Simulation summary

Within GGA-PBEsol, Sr3CaBr8 (I4/mmm) (remark: doubtful) is found to have a directional harmonic mean hole mass ⟨1/mh*⟩⁻¹ of 0.759 m₀. K2CdGeS4 (I-4, no. 82) was studied in GGA-PBEsol, where its directional harmonic mean hole mass ⟨1/mh*⟩⁻¹ equals 0.876 m₀, its elastic constant C11 equals 63.02 GPa, its elastic constant C12 equals 22.29 GPa, its elastic constant C13 equals 21.40 GPa and its elastic constant C33 equals 24.05 GPa.